At the RPBE level, the (112) surface of BaZnInPb2 [I4mm] (remark: relaxed again to a volume 8% larger than its try's) shows a hydrogen adsorption energy calculated with the RPBE functional of 0.19 eV, a DFT-RPBE OH adsorption energy of -0.54 eV and a difference in adsorption energy (H minus OH) calculated with the RPBE functional of 0.73 eV.